Task: estimate the r²SCAN result for ordered ZnIn2Se3.5S0.5 (R3m, #160).
Answer: mass per unit volume 5.70 g/cc, energy relative to competing phases 42 meV atom⁻¹ and cohesive energy 3.09 eV/atom

Task: estimate the RPBE result for the (111) surface of purple plague (AuAl2) (Fm-3m).
Answer: H2O adsorption energy (RPBE) -0.52 eV

Q: What does r2SCAN+rVV10 give for Ta3S4 (P-3m1, #164)?
A: The magnetic moment is 0.00 μ_B/atom.

Task: estimate the r²SCAN result for Nb2HfC3 (Immm, #71).
Answer: shear modulus 211 GPa and Young's modulus E 510 GPa

Task: estimate the r2SCAN+U result for Ti2PtO6 (Pnma, #62).
Answer: volume per atom 11.6 Å3/atom

Q: What does r²SCAN give for HfTa3Ir4Ge4H (Cm) (no spin)?
A: The formation energy is -0.66 eV/atom.

Task: estimate the r²SCAN result for Sn6Zr18Si3O (Amm2, #38) (without spin polarization).
Answer: mass per unit volume 6.80 g/cc, cohesive energy 5.77 eV/atom and Fermi-level density of states 0.30 per eV per atom

Task: estimate the r²SCAN result for Cd31CmPTe23S8 (Cm, #8).
Answer: mass per unit volume 5.57 g/cc, energy relative to competing phases 39 meV atom⁻¹ and cohesive energy 2.44 eV/atom

Q: What does derived from HSE06, and from the study of doping limits (r2SCAN, against HSE06's band edges) give for ordered LiAgZnGe0.5Si0.5O4 (P-4, #81)?
A: The doping-limit window width is 0.97 eV.

Q: What does r²SCAN give for CsNi30Be16As2 (P4/mmm)?
A: The formation energy is -0.32 eV/atom.

Q: What does GGA-PBEsol give for Be4Pd5P (P4/mmm, #123)?
A: The magnetic moment is 0.00 μ_B/atom.

Task: estimate the HSE06 result for Na2Se2 (P63/mmc, #194).
Answer: calculated Eg^dir 1.41 eV and calculated band gap in the presence of spin-orbit coupling 1.27 eV